Calculated properties

Crystal, Space group, System, Theory, Remark, Net spin moment of the cell [μB], Largest spin moment on one atom [μB]
Al4TeSe2S, P3m1, "I at the Se position (I_Se) (site 2 of 2), 1 in 8", PBE+D3(BJ), "doubtful: the moment doesn't fit the electron count, so bands are partly filled on this k-mesh", 0.781, 0.041
sulvanite-type Cu3TaSe4, -, "neutral Cu-on-Ta antisite defect (Cu_Ta), 32-atom cell", DFT-PBEsol, -, 2, 0.290
In2Ge2O7, Fd-3m, "Bi at the Ge position (Bi_Ge), 1 in 8", DFT-PBE, "doubtful: the moment doesn't fit the electron count, so bands are partly filled on this k-mesh", 0.889, 0.147
cubic ScF3, -, "neutral F vacancy defect (v_F), 32-atom cell", vdW-DF-cx, -, 1, 0.359